Calculated properties

With DFT-r2SCAN, we obtain for HgBe5S3Se3 (space group P3m1) a volume per atom of 17.5 Å3/atom. With DFT-r2SCAN, we obtain for NbO (space group R-3m) a D(E) averaged from about 0.2 eV below to about 0.2 eV above EF of 0.436 states/eV per atom and an average band velocity magnitude at EF of 7.665 10⁵ m/s. Calculations on NbW2VC4 (space group Cmm2) with DFT-r2SCAN yield a calculated bandgap energy of 0.00 eV. Calculations on Hg2MnZnS2Se2 (space group P1) with MACE-MPA-0 (machine-learned potential) yield a volume per atom of 25.7 Å3/atom. With DFT-r2SCAN, we obtain for TaNi5 (space group P-62m) (-1.5% [0001] uniaxial strain) a calculated bandgap energy of 0.00 eV. Calculations on InGaBi2S2 (space group Cm) ([001], [010] shear strain component = +3.38%) with rVV10 (remark: without LO-TO splitting) yield a highest Γ-point phonon frequency of 259 cm-1. With TM, we obtain for TaGeSb (space group P4/nmm) a heat of formation of -0.35 eV atom⁻¹. Calculations on Ba3Bi2 (space group P-3m1) with PBEsol+U (remark: doubtful: the gap is so narrow that the bands may be crossed or inverted) yield a calculated bandgap energy of 0.08 eV. With DFT-PBEsol, we obtain for Hf4CN (space group Cmmm) a volume per atom of 15.5 Å3/atom. Calculations on Al2AsPSe6Te2 (space group P1) with PET-OMat-S (machine-learned potential) yield a heat of formation of -0.28 eV atom⁻¹. Calculations on AlGa3P2As2 (space group P3m1) (external pressure of 4 GPa) with DFT-PBEsol yield a calculated bandgap energy of 0.96 eV. With DFT-HSE06, we obtain for LaInAl3 (space group I4mm) a volume per atom of 22.6 Å3/atom.